Calculated properties

formula	space group	case	functional	remark	result
Ga<sub>4</sub>P<sub>3</sub>As	P-43m	-	PET-MAD-S 1.6 (machine-learned potential)	-	mean atomic volume 21 Å^3/atom
Cd<sub>2</sub>STe	R-3m	at 2 GPa	DFT-LDA	without LO-TO splitting	top zone-centre optical mode 204 cm⁻¹